Q: What does r²SCAN+rVV10 give for monoclinic NiCoFe₂Se₈ [#14]?
A: The D_calc is 7.19 g/cm³, the energy relative to competing phases is 23 meV atom⁻¹, the atomization energy per atom is 3.77 eV atom⁻¹ and the electronic DOS g(EF) is 0.15 per eV per atom.

Task: estimate the r²SCAN+rVV10 result for hexagonal Mn(OH)Cl [#186].
Answer: D_calc 3.37 g/cm³, energy relative to competing phases 8 meV atom⁻¹ and atomization energy per atom 4.05 eV atom⁻¹